Simulation summary

1. Ge(100) (Fd-3m) grown on BaO(100) (Fm-3m): r²SCAN+rVV10 with HSE06 band edges valence offset (film less substrate) 3.15 eV, conduction offset (film less substrate) 0.592 eV
2. junction between In<sub>0.25</sub>Al<sub>0.1875</sub>Ga<sub>0.5625</sub>As and In<sub>0.4375</sub>Al<sub>0.1875</sub>Ga<sub>0.375</sub>As (substrate: GaAs(001)): HSE06 + SOC electron barrier from the first layer into the second -0.145 eV, hole barrier from the first layer into the second -0.0458 eV, calculated first layer's gap 1.26 eV, calculated second layer's gap 1.07 eV
3. rhombohedral Y<sub>5</sub>Zr<sub>3</sub>N<sub>8</sub> (space group R-3m, no. 166), (01-12) face: r2SCAN meta-GGA surface energy 1.3 J/m2
4. junction between Al<sub>0.5625</sub>Ga<sub>0.4375</sub>As and In<sub>0.6875</sub>Ga<sub>0.3125</sub>As<sub>0.3125</sub>P<sub>0.6875</sub> (substrate: GaAs(001)): HSE06 + SOC electron barrier from the first layer into the second -0.513 eV, hole barrier from the first layer into the second -0.156 eV, calculated first layer's gap 1.96 eV, calculated second layer's gap 1.29 eV
5. PdCu<sub>3</sub>(111) (Pm-3m)/CaMg<sub>2</sub>N<sub>2</sub>(0001) (P-3m1): r²SCAN+rVV10 with HSE06 band edges (remark: this method failed a lab check: a barrier's change between two metals on one substrate) electron barrier 2.52 eV, hole barrier 0.787 eV
6. Fm-3m VN(100) on Pm-3m NbO(100): r²SCAN+rVV10 work of separation 4.66 J/m², shortest distance across 2.06 Å, contact potential 0.306 eV
7. Fm-3m Rb2Se(110) on I-42d CuGaSe2(110): r²SCAN+rVV10 work of separation 0.707 J/m², shortest distance across 2.36 Å, interface dipole -2.26 eV
8. orthorhombic Y<sub>3</sub>ThN<sub>4</sub> (space group Cmmm, no. 65), (2 0 1) face: r2SCAN meta-GGA surface energy 1.1 J/m2
9. trigonal Ba<sub>3</sub>MgTaNbO<sub>9</sub> (space group P3m1, no. 156): r2SCAN meta-GGA work of adhesion to Ag(111) by r2SCAN 0.28 J/m², wetting ratio with Ag(111) by r2SCAN 0.15
10. Ca<sub>4</sub>Sb<sub>2</sub>O(001) (I4/mmm)/Sr<sub>3</sub>SiO<sub>5</sub>(101) (P4/ncc) junction: r²SCAN+rVV10 work of separation 1.09 J/m², shortest distance across 2.11 Å, interface dipole 1.28 eV
11. Fm-3m Pt(100) on F-43m InP(100), fit 3: r²SCAN+rVV10 (remark: this method failed a lab check: work of separation) work of separation 3.70 J/m²
12. CuSe<sub>2</sub>(101) (Pnnm)/RbCl(110) (Fm-3m) junction: r²SCAN+rVV10 (remark: this method failed a lab check: work of separation) work of separation 0.230 J/m²